G0W0 with the Bethe-Salpeter equation (from r²SCAN) run on Sr2MgTeO6 (C2/m) finished: calculated G0W0+BSE optical gap = 5.09 eV, lowest direct exciton energy (G0W0+BSE) = 5.09 eV, calculated binding energy of the exciton associated with the optical gap = 0.51 eV
r²SCAN+rVV10 run on BiMgO3 (No. 146) finished: ΔEf = -1.84 eV atom⁻¹
r²SCAN+rVV10 run on Tl2BiSbTe4 (No. 10), neutral tellurium vacancy, Te-rich growth conditions finished: E_f = 1.75 eV
r²SCAN+rVV10, against HSE06's band edges run on BiSb7Te12 (No. 12), platinum incorporated on the antimony sublattice finished: donor transition level below the conduction band minimum = 0.26 eV, defect acceptor level above the valence band edge = 0.23 eV, energy separation between the deepest defect level and the nearest band edge = 0.23 eV
r²SCAN run on keatite (silica) (No. 96), (102) facet finished: specific surface energy = 1.80 J/m^2 [lab value: SiO2 (amorphous): mean surface energy = 0.259 J/m² (296 K, surface enthalpy, dried precipitated silica gel, heat of solution calorimetry)]
r²SCAN, with faces that a learned potential relaxed and DFT didn't run on FeNi15Sb4 (P21/m) finished: nanoparticle formation energy ΔEf at a size of 5 nm, using slab models relaxed only with a machine-learned interatomic potential = 0.095 eV atom⁻¹
HSE06 run on defect chalcopyrite mercury gallium telluride finished: calculated minimum direct band gap = 1.47 eV
r²SCAN run on Na2Ti2Si2O9 (No. 60) finished: incompressibility = 110 GPa